First-principles data

WC run on BaMn2Ge2 (space group #139), (001) biaxial strain, ε = +2% finished: net moment = 0.88 μB per atom
PBEsol+SOC run on MnPdSeS3 (space group Cm) finished: net moment = 0.46 μB per atom
DFT (r2SCAN) run on LaFeSe3 (space group #62), (010)-layered antiferromagnetic order finished: net moment = 0.00 μB per atom
DFT (r2SCAN) run on Ti3Cu2In3 (space group P-62m), +1.6% biaxial strain in the (0001) plane finished: net moment = 0.12 μB per atom